## single gas-phase pair of neutral S and Pt atoms, lowest electronic state found, spin-unrestricted
scalar-relativistic r²SCAN results
⟨S²⟩(R = 1.3 Å): 2.01
⟨S²⟩(R = 1.4 Å): 2.02
⟨S²⟩(R = 1.5 Å): 2.02
⟨S²⟩(R = 1.6 Å): 2.02
⟨S²⟩(R = 1.8 Å): 2.02
⟨S²⟩(R = 2 Å): 2.02

## single gas-phase pair of neutral H and Si atoms, lowest electronic state found, spin-unrestricted
scalar-relativistic r²SCAN results
⟨S²⟩(R = 0.6 Å): 0.76
⟨S²⟩(R = 0.7 Å): 0.76
⟨S²⟩(R = 0.8 Å): 0.76
⟨S²⟩(R = 0.9 Å): 0.76
⟨S²⟩(R = 1 Å): 0.76
⟨S²⟩(R = 1.1 Å): 0.76

## single gas-phase pair of neutral O and Ru atoms, lowest electronic state found, spin-unrestricted
scalar-relativistic r²SCAN results
⟨S²⟩(R = 1 Å): 0.00
⟨S²⟩(R = 1.1 Å): 0.00
⟨S²⟩(R = 1.2 Å): 0.00
⟨S²⟩(R = 1.3 Å): 2.00
⟨S²⟩(R = 1.4 Å): 2.00
⟨S²⟩(R = 1.5 Å): 6.01

## single gas-phase pair of neutral C and Pt atoms, lowest electronic state found, spin-unrestricted
scalar-relativistic r²SCAN results
⟨S²⟩(R = 0.5 Å): 2.02
⟨S²⟩(R = 0.6 Å): 2.00
⟨S²⟩(R = 0.7 Å): 0.00
⟨S²⟩(R = 0.8 Å): 0.00
⟨S²⟩(R = 0.9 Å): 0.00
⟨S²⟩(R = 1 Å): 0.00

## single gas-phase pair of neutral P and Kr atoms, lowest electronic state found, spin-unrestricted
scalar-relativistic r²SCAN results
⟨S²⟩(R = 1.8 Å): 0.76
⟨S²⟩(R = 2 Å): 0.76
⟨S²⟩(R = 2.2 Å): 0.76
⟨S²⟩(R = 2.4 Å): 3.75
⟨S²⟩(R = 2.6 Å): 3.75
⟨S²⟩(R = 2.8 Å): 3.75

## single gas-phase pair of neutral F and Xe atoms, lowest electronic state found, spin-unrestricted
scalar-relativistic r²SCAN results
⟨S²⟩(R = 0.2 Å): 3.75
⟨S²⟩(R = 0.25 Å): 3.75
⟨S²⟩(R = 0.3 Å): 0.75
⟨S²⟩(R = 0.35 Å): 0.75
⟨S²⟩(R = 0.4 Å): 0.75
⟨S²⟩(R = 0.45 Å): 0.76

## single gas-phase pair of neutral Si and Fe atoms, lowest electronic state found, spin-unrestricted
scalar-relativistic r²SCAN results
⟨S²⟩(R = 0.2 Å): 2.01
⟨S²⟩(R = 0.25 Å): 2.01
⟨S²⟩(R = 0.3 Å): 0.00
⟨S²⟩(R = 0.35 Å): 0.00
⟨S²⟩(R = 0.4 Å): 0.00
⟨S²⟩(R = 0.45 Å): 0.00

## single gas-phase pair of neutral Na and Br atoms, lowest electronic state found, spin-unrestricted
scalar-relativistic r²SCAN results
⟨S²⟩(R = 1.8 Å): 0.00
⟨S²⟩(R = 2 Å): 0.00

## an isolated pair of neutral Y and Au atoms, lowest electronic state found, spin-unrestricted
scalar-relativistic r²SCAN results
⟨S²⟩(R = 0.35 Å): 2.01
⟨S²⟩(R = 0.4 Å): 2.01
⟨S²⟩(R = 0.45 Å): 6.01
⟨S²⟩(R = 0.5 Å): 6.01
⟨S²⟩(R = 0.6 Å): 6.01
⟨S²⟩(R = 0.7 Å): 2.10

## single gas-phase pair of neutral Kr and La atoms, lowest electronic state found, spin-unrestricted
scalar-relativistic r²SCAN results
⟨S²⟩(R = 1.4 Å): 3.76
⟨S²⟩(R = 1.5 Å): 3.76
⟨S²⟩(R = 1.6 Å): 3.76
⟨S²⟩(R = 1.8 Å): 0.76
⟨S²⟩(R = 2 Å): 0.77
⟨S²⟩(R = 2.2 Å): 0.79

## an isolated pair of neutral Ne and Zr atoms, lowest electronic state found, spin-unrestricted
scalar-relativistic r²SCAN results
⟨S²⟩(R = 1.1 Å): 1.01
⟨S²⟩(R = 1.2 Å): 1.01
⟨S²⟩(R = 1.3 Å): 1.01
⟨S²⟩(R = 1.4 Å): 1.01
⟨S²⟩(R = 1.5 Å): 1.01
⟨S²⟩(R = 1.6 Å): 2.47

## single gas-phase pair of neutral Cl and Hg atoms, lowest electronic state found, spin-unrestricted
scalar-relativistic r²SCAN results
⟨S²⟩(R = 0.7 Å): 0.75
⟨S²⟩(R = 0.8 Å): 0.75
⟨S²⟩(R = 0.9 Å): 0.75
⟨S²⟩(R = 1 Å): 0.76
⟨S²⟩(R = 1.1 Å): 0.76
⟨S²⟩(R = 1.2 Å): 0.76

## single gas-phase pair of neutral Ne and Re atoms, lowest electronic state found, spin-unrestricted
scalar-relativistic r²SCAN results
⟨S²⟩(R = 1.2 Å): 3.78
⟨S²⟩(R = 1.3 Å): 3.78
⟨S²⟩(R = 1.4 Å): 3.78
⟨S²⟩(R = 1.5 Å): 3.77
⟨S²⟩(R = 1.6 Å): 3.78
⟨S²⟩(R = 1.8 Å): 8.79

## single gas-phase pair of neutral P and As atoms, lowest electronic state found, spin-unrestricted
scalar-relativistic r²SCAN results
⟨S²⟩(R = 1.8 Å): 0.00
⟨S²⟩(R = 2 Å): 0.00

## an isolated pair of neutral Na and In atoms, lowest electronic state found, spin-unrestricted
scalar-relativistic r²SCAN results
⟨S²⟩(R = 0.2 Å): 0.00
⟨S²⟩(R = 0.25 Å): 0.00
⟨S²⟩(R = 0.3 Å): 0.00
⟨S²⟩(R = 0.35 Å): 0.00
⟨S²⟩(R = 0.4 Å): 2.01
⟨S²⟩(R = 0.45 Å): 0.00

## an isolated pair of neutral I and Hf atoms, lowest electronic state found, spin-unrestricted
scalar-relativistic r²SCAN results
⟨S²⟩(R = 0.9 Å): 0.75
⟨S²⟩(R = 1 Å): 0.75
⟨S²⟩(R = 1.1 Å): 0.75
⟨S²⟩(R = 1.2 Å): 0.78
⟨S²⟩(R = 1.3 Å): 0.80
⟨S²⟩(R = 1.4 Å): 3.77

## single gas-phase pair of neutral Ga and Ru atoms, lowest electronic state found, spin-unrestricted
scalar-relativistic r²SCAN results
⟨S²⟩(R = 0.3 Å): 0.75
⟨S²⟩(R = 0.35 Å): 3.76
⟨S²⟩(R = 0.4 Å): 3.76
⟨S²⟩(R = 0.45 Å): 3.76
⟨S²⟩(R = 0.5 Å): 0.75
⟨S²⟩(R = 0.6 Å): 0.75

## single gas-phase pair of neutral S and Xe atoms, lowest electronic state found, spin-unrestricted
scalar-relativistic r²SCAN results
⟨S²⟩(R = 0.25 Å): 2.03
⟨S²⟩(R = 0.3 Å): 2.87
⟨S²⟩(R = 0.35 Å): 2.01
⟨S²⟩(R = 0.4 Å): 2.01
⟨S²⟩(R = 0.45 Å): 2.01
⟨S²⟩(R = 0.5 Å): 2.02

## single gas-phase pair of neutral He and Ru atoms, lowest electronic state found, spin-unrestricted
scalar-relativistic r²SCAN results
⟨S²⟩(R = 0.07 Å): 0.00
⟨S²⟩(R = 0.1 Å): 0.00
⟨S²⟩(R = 0.125 Å): 2.00
⟨S²⟩(R = 0.15 Å): 2.00
⟨S²⟩(R = 0.2 Å): 0.52
⟨S²⟩(R = 0.25 Å): 2.00

## single gas-phase pair of neutral Mg and Ru atoms, lowest electronic state found, spin-unrestricted
scalar-relativistic r²SCAN results
⟨S²⟩(R = 1.1 Å): 0.00
⟨S²⟩(R = 1.2 Å): 0.00
⟨S²⟩(R = 1.3 Å): 0.00
⟨S²⟩(R = 1.4 Å): 2.02
⟨S²⟩(R = 1.5 Å): 2.01
⟨S²⟩(R = 1.6 Å): 2.03

## single gas-phase pair of neutral Sr and Ta atoms, lowest electronic state found, spin-unrestricted
scalar-relativistic r²SCAN results
⟨S²⟩(R = 2.4 Å): 9.07
⟨S²⟩(R = 2.6 Å): 9.18

## single gas-phase pair of neutral Ca and Os atoms, lowest electronic state found, spin-unrestricted
scalar-relativistic r²SCAN results
⟨S²⟩(R = 0.7 Å): 0.00
⟨S²⟩(R = 0.8 Å): 0.00
⟨S²⟩(R = 0.9 Å): 0.00
⟨S²⟩(R = 1 Å): 0.00
⟨S²⟩(R = 1.1 Å): 0.00
⟨S²⟩(R = 1.2 Å): 0.00

## an isolated pair of neutral Nb and Tc atoms, lowest electronic state found, spin-unrestricted
scalar-relativistic r²SCAN results
⟨S²⟩(R = 0.7 Å): 2.01
⟨S²⟩(R = 0.8 Å): 0.40
⟨S²⟩(R = 0.9 Å): 0.00
⟨S²⟩(R = 1 Å): 0.00
⟨S²⟩(R = 1.1 Å): 0.21
⟨S²⟩(R = 1.2 Å): 0.33

## single gas-phase pair of neutral Ca and Ba atoms, lowest electronic state found, spin-unrestricted
scalar-relativistic r²SCAN results
⟨S²⟩(R = 2.2 Å): 2.07
⟨S²⟩(R = 2.4 Å): 2.18
⟨S²⟩(R = 2.6 Å): 2.28
⟨S²⟩(R = 2.8 Å): 2.34
⟨S²⟩(R = 3 Å): 2.37
⟨S²⟩(R = 3.25 Å): 2.40

## single gas-phase pair of neutral Ne and Pt atoms, lowest electronic state found, spin-unrestricted
scalar-relativistic r²SCAN results
⟨S²⟩(R = 1.2 Å): 0.00
⟨S²⟩(R = 1.3 Å): 0.00
⟨S²⟩(R = 1.4 Å): 0.00
⟨S²⟩(R = 1.5 Å): 0.00
⟨S²⟩(R = 1.6 Å): 0.00
⟨S²⟩(R = 1.8 Å): 0.00

## single gas-phase pair of neutral H and Os atoms, lowest electronic state found, spin-unrestricted
scalar-relativistic r²SCAN results
⟨S²⟩(R = 1.3 Å): 3.76

## an isolated pair of neutral Ni and Xe atoms, lowest electronic state found, spin-unrestricted
scalar-relativistic r²SCAN results
⟨S²⟩(R = 1.3 Å): 0.00
⟨S²⟩(R = 1.4 Å): 0.00
⟨S²⟩(R = 1.5 Å): 0.00
⟨S²⟩(R = 1.6 Å): 0.00
⟨S²⟩(R = 1.8 Å): 0.00
⟨S²⟩(R = 2 Å): 0.00

## an isolated pair of neutral Na and Nb atoms, lowest electronic state found, spin-unrestricted
scalar-relativistic r²SCAN results
⟨S²⟩(R = 0.2 Å): 2.00
⟨S²⟩(R = 0.25 Å): 2.01
⟨S²⟩(R = 0.3 Å): 2.00
⟨S²⟩(R = 0.35 Å): 2.01
⟨S²⟩(R = 0.4 Å): 2.01
⟨S²⟩(R = 0.45 Å): 2.01

## single gas-phase pair of neutral Na and Si atoms, lowest electronic state found, spin-unrestricted
scalar-relativistic r²SCAN results
⟨S²⟩(R = 0.1 Å): 0.75
⟨S²⟩(R = 0.125 Å): 0.75
⟨S²⟩(R = 0.15 Å): 0.75
⟨S²⟩(R = 0.2 Å): 0.75
⟨S²⟩(R = 0.25 Å): 0.75
⟨S²⟩(R = 0.3 Å): 0.75

## an isolated pair of neutral Na and Ru atoms, lowest electronic state found, spin-unrestricted
scalar-relativistic r²SCAN results
⟨S²⟩(R = 1.1 Å): 0.76
⟨S²⟩(R = 1.2 Å): 0.77
⟨S²⟩(R = 1.3 Å): 0.78
⟨S²⟩(R = 1.4 Å): 0.80
⟨S²⟩(R = 1.5 Å): 0.87
⟨S²⟩(R = 1.6 Å): 1.07

## single gas-phase pair of neutral He and Si atoms, lowest electronic state found, spin-unrestricted
scalar-relativistic r²SCAN results
⟨S²⟩(R = 0.25 Å): 2.01
⟨S²⟩(R = 0.3 Å): 2.02
⟨S²⟩(R = 0.35 Å): 2.02
⟨S²⟩(R = 0.4 Å): 2.03
⟨S²⟩(R = 0.45 Å): 2.04
⟨S²⟩(R = 0.5 Å): 2.04

## single gas-phase pair of neutral Pd and Cs atoms, lowest electronic state found, spin-unrestricted
scalar-relativistic r²SCAN results
⟨S²⟩(R = 0.35 Å): 0.75
⟨S²⟩(R = 0.4 Å): 0.75
⟨S²⟩(R = 0.45 Å): 0.75
⟨S²⟩(R = 0.5 Å): 0.75
⟨S²⟩(R = 0.6 Å): 3.76
⟨S²⟩(R = 0.7 Å): 3.76